Computed values

Ga3PdLa3 (#12)
functional: r2SCAN meta-GGA
⟨V_Bader⟩(La): 25.3 Å3
⟨V_Bader⟩(Pd): 25.6 Å3
⟨V_Bader⟩(Ga): 26.5 Å3

Pd2IrMg3La3 (#189)
functional: r2SCAN meta-GGA
⟨V_Bader⟩(La): 24.2 Å3
⟨V_Bader⟩(Mg): 8.6 Å3
⟨V_Bader⟩(Ir): 44.8 Å3
⟨V_Bader⟩(Pd): 34.8 Å3

Zn4Si2O7(OH)2·H2O (#44)
functional: r2SCAN meta-GGA
⟨V_Bader⟩(Zn): 10.9 Å3
⟨V_Bader⟩(H): 2.4 Å3
⟨V_Bader⟩(Si): 2.8 Å3
⟨V_Bader⟩(O): 17.1 Å3

Ra2PtPuO6 (Fm-3m)
functional: r2SCAN+U
⟨V_Bader⟩(Ra): 24.9 Å3
⟨V_Bader⟩(Pt): 12.4 Å3
⟨V_Bader⟩(Pu): 15.2 Å3
⟨V_Bader⟩(O): 12.7 Å3